DFT results

When neutral Li at an interstitial site in lanthanum oxide iodide (P4/nmm, no. 129) (24-atom simulation cell, with respect to the elemental phases) is calculated with SCAN (remark: doubtful: it includes the strain energy of another functional's geometry), the E_form is 1.13 eV.